1. Al2ZrN2 [R-3m], constrained to the Sc2ZrN2 lattice: rVV10 calculated energy gap 0.0 eV